When a free-standing (100) film of 6 cation layers cut from rutile (P42/mnm) TiO2 (2×2 cell, with 8 H2O taken up on each face per 54 Å² cell) is calculated with one-shot HSE06 on r2SCAN+rVV10 orbitals and geometries (remark: not checked against measurements; some molecules are loosely bound and turn easily; sensitive to the arrangement of H; one-shot gaps come out too wide in this compound; the k-mesh can miss a band edge), the mean of the top- and bottom-surface EAs is 3.06 eV and the theoretical band gap Eg (counting any surface states) is 3.99 eV.
When an F atom (bonded to Si of the surface; one of 2 alike) of reacted SF6 (split into F4S (with no bond to the surface) and 2 × F (on Si)) on Si(100)-(2×1), with one OH and one H on each dimer, and every OH on the same side of the row (coverage 0.85 per nm²) is calculated with r2SCAN ΔSCF on r2SCAN+rVV10 geometries (remark: not checked against measurements; other products may be lower), the F 1s core-level shift (CLS) from the line of F bound to S in gas-phase SF6 is -4.72 eV, the initial-state component of the F 1s binding energy shift with respect to F bound to S in gaseous SF6 is -2.31 eV and the core-hole screening part of the F 1s CLS relative to F bonded to S in an isolated SF6 molecule is -2.41 eV.
We ran HSE06 on a regular Si-Si bond with added NH near the interface of Si4O5N2 on Si(001) (1.0 Å into the Si from interface 1) (remark: one site in one model) and found that its net spin moment of the cell at charge 0 is 0.00 μ_B.
We ran DD-RSH-CAM on a Na-for-Zr substitution (NaZr) in ordered Hf0.5Zr0.5O2 (space group P-1, no. 2) (an ordered alloy) and found that its (1+/0) charge transition level above the VBM is 1.47 eV, its (1+/0) charge transition level below the CBM is 5.04 eV, its (0/1-) charge transition level above the VBM is 2.29 eV, its (0/1-) charge transition level below the CBM is 4.23 eV, its (1-/3-) charge transition level above the VBM is 2.35 eV and its (1-/3-) charge transition level below the CBM is 4.16 eV.
We ran rev-vdW-DF2 with spin-orbit coupling on 4L MoSe2 (AbA/BcB/CaC/AbA) (sites lettered from the bottom, anions in capitals, doped by two symmetric gates, carriers at 300 K, atoms held fixed) (remark: not checked against measurements) and found that its fraction of the added charge held by layer 1 from the bottom with the stack doped to 3×10¹³ holes per cm² is 0.12, its fraction of the added charge held by layer 2 from the bottom with the stack doped to 3×10¹³ holes per cm² is 0.26, its fraction of the added charge held by layer 3 from the bottom with the stack doped to 3×10¹³ holes per cm² is 0.35, its fraction of the added charge held by layer 4 from the bottom with the stack doped to 3×10¹³ holes per cm² is 0.27, its fraction of the added charge held by layer 1 from the bottom with the stack doped to 1×10¹³ holes per cm² is 0.05 and its fraction of the added charge held by layer 2 from the bottom with the stack doped to 1×10¹³ holes per cm² is 0.25.
We ran PBEsol on a rutile-type TiO2–SnO2 superlattice with (110) interfaces (2 and 1 cation planes in turn, stress-free) (remark: not checked against measurements; the rutile cell can't hold a distortion that may lower it) and found that its total energy minus that of 0.667 rutile TiO2 and 0.333 rutile SnO2 combined is 90.4 meV per formula unit.
We ran HSE06 (relaxed in HSE06) + transition-state theory with r2SCAN prefactors on interstitial H in amorphous In-Zn oxide (In:Zn = 1:1) (162-atom sample no. 4) (remark: a learned potential made the glass; the activation energy is too high, to judge by measurements; corrected for the glass's own relaxation) and found that its Arrhenius activation energy of the defect diffusivity (q = +1, 100–400 °C) is 1.42 eV and its log10 of the diffusion pre-exponential factor D0 in cm²/s, charge state +1, 100 to 400 °C is -1.8.
When Al-terminated CsCl-type RuAl(100) with 7.7 O atoms per nm², deposited at random and annealed (mean of 2 samples, 142 Å² surface cell) is calculated with r2SCAN (remark: not checked against measurements; a wider cell would probably scatter more), the fraction of reflected electrons with conserved in-plane wavevector is 0.33 and the share of reflected electrons that change band is 0.35.